We ran N12-SX on CaIrO3-type ZnGeO3 (remark: doubtful) and found that its calculated minimum direct band gap is 4.038 eV.